| Compound | System | Method | Remark | Initial-state O 1s binding-energy shift (relative to its element's mean in the defect-free film) [eV] | Initial-state O 1s binding-energy shift (relative to the same atom without the defect) [eV] |
|---|---|---|---|---|---|
| InGaZnO4 (amorphous) | O atom (bonded to 2 In and 1 Ga; 3.85 Å from the defect) at interstitial H (charge -1; as a hydroxyl; nearest metals Ga at 2.5 Å, Ga at 2.7 Å, In at 2.8 Å, Ga at 3.2 Å and Zn at 3.2 Å) | DFT (r2SCAN) | not checked against measurements; a learned potential made the glass; it may ionize in a larger cell; metals trap two of the electrons, and in HSE06 such forms are almost never as stable as charge +1; includes a lasting rearrangement of the glass; without the cell's charged background, about 0.2 eV higher per unit of positive charge; with the core hole its sign may differ | -0.62 | 0.17 |